DFT (LDA) run on MgMnSn4 (space group Fmmm, No. 69) finished: density of states within about 0.4 eV of the Fermi energy = 0.630 states/eV per atom, largest atomic spin magnetic moment = 2.407 μB